Computed values

Ti2CN (space group Pmmn, no. 59) was studied in r2SCAN+SOC, where its density of states within about 0.2 eV of the Fermi level equals 0.276 states/eV per atom. KBrCl2 (space group P63/mmc, no. 194) was studied in M08-SO, where its calculated smallest direct gap equals 6.399 eV.